Simulation summary

DFT-r2SCAN predicts that a Ga dopant on an In site in indium orthoniobate in P2/c (1 in every 4 substituted) has a substitution energy E_sub of -0.05 eV.
DFT-PBEsol gives a N dopant on a B site in B2 C1 Rh2 Th1 in I4/mmm (1 in every 10 substituted) a substitution energy E_sub of 2.13 eV.
MACE-MPA-0 (machine-learned potential) gives a W dopant on a Cr site in Au1 Cr1 Pd2 in P4/mmm (1 in every 8 substituted) a substitution energy E_sub of 0.73 eV.
MS-B86bl predicts that a Hg dopant on a Cd site (site 7 of 7) in Cd7 Se5 Te2 in R3m (1 in every 21 substituted) (remark: doubtful: it includes the strain energy of another functional's geometry) has a substitution energy E_sub of 0.73 eV.
DFT-HSE06 predicts that an Au dopant on a Sn site in Ru1 Sn2 in I4/mcm (1 in every 16 substituted) has a substitution energy E_sub of 1.01 eV.
DFT-PBEsol gives a Co dopant on a Hf site in rock-salt hafnium(III) nitride (1 in every 16 substituted) a substitution energy E_sub of 4.78 eV.
DFT-HSE06 gives an Al dopant on a Si site in Rh4 Si2 Y1 in P42/mnm (1 in every 8 substituted) (remark: doubtful: it includes the strain energy of another functional's geometry) a substitution energy E_sub of 0.69 eV.
DFT-HSE06 gives a Sb dopant on a P site (next to 1 B) in Al2 As1 B1 P2 in P3m1 (1 in every 18 substituted) (remark: doubtful: it includes the strain energy of another functional's geometry) a substitution energy E_sub of 2.21 eV.
SCAN gives an Au dopant on a Cu site in Al1 Cu4 Hf1 in F-43m (1 in every 16 substituted) (remark: doubtful: it includes the strain energy of another functional's geometry) a substitution energy E_sub of -0.27 eV.
DFT-r2SCAN predicts that Ag substituting for Hf (14-fold site) in Hf3AlN in Cmcm (1 in 18) has a substitution energy E_sub of 2.86 eV.
r²SCAN+SOC gives a Sn dopant on a Ge site (7-fold site) in Ge2 Pt3 in Cmcm (1 in every 12 substituted) (remark: doubtful: it includes the strain energy of another functional's geometry) a substitution energy E_sub of 0.19 eV.
BEEF-vdW predicts that Cd substituting for Au in AuCuIn2Te4 in I-4 (1 in 5) (remark: doubtful: it includes the strain energy of another functional's geometry) has a substitution energy E_sub of -0.47 eV.
DFT-r2SCAN gives a Be dopant on a Mg site in Cd2 Hg1 Mg1 S4 in I-42m (1 in every 4 substituted) a substitution energy E_sub of 1.21 eV.
DFT-HSE06 gives a Cl dopant on a S site (4-fold site) in trivanadium tetrasulfide in P63/m (1 in every 16 substituted) a substitution energy E_sub of 0.08 eV.
BEEF-vdW gives Mg substituting for In in Sr2Au4InSn3 in P-4m2 (1 in 4) (remark: doubtful: it includes the strain energy of another functional's geometry) a substitution energy E_sub of -0.47 eV.
DFT-HSE06 predicts that a Sb dopant on a Se site (site 4 of 4) in Pt2 Se8 Sn1 Ti1 in P-1 (1 in every 16 substituted) (remark: doubtful: it includes the strain energy of another functional's geometry) has a substitution energy E_sub of 1.58 eV.
r²SCAN+D3(BJ) predicts that a vanadium dopant on a Hf site (site 1 of 2) in Hf2 Se8 Ta1 Ti1 in P2/m (1 in every 4 substituted) has a substitution energy E_sub of 2.19 eV.
PET-OMAD-S (machine-learned potential) predicts that an In dopant on a Si site (site 3 of 3) in Si4 Ta3 Ti3 in C2 (1 in every 12 substituted) has a substitution energy E_sub of 2.71 eV.
DFT-HSE06 gives a Sr dopant on a K site in Cd2 K1 Na1 Sb2 in P-3m1 (1 in every 4 substituted) a substitution energy E_sub of -0.43 eV.
DFT-PBEsol predicts that S substituting for N (site 3 of 4) in Hf2CN in Pmm2 (1 in 8) has a substitution energy E_sub of 2.34 eV.
r²SCAN+rVV10 predicts that S substituting for N (next to 2 Fe) in Ca2FeN2 in C2/m (1 in 12) (remark: not the ground state; doubtful: it includes the strain energy of another functional's geometry) has a substitution energy E_sub of -0.78 eV.
DFT-PBEsol gives a vanadium dopant on a Ti site in Al1 C1 Ta1 Ti1 in P-6m2 (1 in every 8 substituted) a substitution energy E_sub of 0.65 eV.
DFT-PBEsol gives a Ga dopant on a Ge site (next to 2 Ge and 6 Sc) in scandium digermanide in Cmcm (1 in every 36 substituted) a substitution energy E_sub of 0.44 eV.
DFT-PBEsol predicts that a Ni dopant on a Pd site in L12 Pd3Sn (1 in every 24 substituted) has a substitution energy E_sub of 0.61 eV.
DFT-r2SCAN gives a Mn dopant on a Mo site in As1 Mo2 P1 in P-6m2 (1 in every 18 substituted) a substitution energy E_sub of 0.60 eV.
DFT-PBEsol predicts that a Sn dopant on a Ga site (8-fold site) in Ga3 Ti4 V1 in I4/mmm (1 in every 12 substituted) has a substitution energy E_sub of 0.39 eV.
DFT-r2SCAN predicts that a Na dopant on an Al site (6-fold site) in Al3 Pt2 in P-3m1 (1 in every 18 substituted) has a substitution energy E_sub of 2.15 eV.
r²SCAN+D3(BJ)-ATM gives a Bi dopant on an As site (site 2 of 2) in orpiment (arsenious sulfide) (1 in every 16 substituted) (remark: doubtful: it includes the strain energy of another functional's geometry) a substitution energy E_sub of -0.30 eV.
r²SCAN+rVV10 gives a Pb dopant on a Fe site in iron distannide in Fmmm (1 in every 12 substituted) (remark: doubtful: it includes the strain energy of another functional's geometry) a substitution energy E_sub of 2.44 eV.
MS-B86bl predicts that La substituting for Hf in Co2HfSi2 in I4/mmm (1 in 5) (remark: doubtful: it includes the strain energy of another functional's geometry) has a substitution energy E_sub of 0.89 eV.
r²SCAN+rVV10 predicts that Cr substituting for Au in Au3Cu in Pm-3m (1 in 24) (remark: doubtful: it includes the strain energy of another functional's geometry) has a substitution energy E_sub of -0.09 eV.
DFT (LDA) predicts that an As dopant on a N site (next to 3 Ta and 2 Y) in N4 Ta2 Y1 in Cmcm (1 in every 24 substituted) (remark: doubtful: it includes the strain energy of another functional's geometry) has a substitution energy E_sub of 5.83 eV.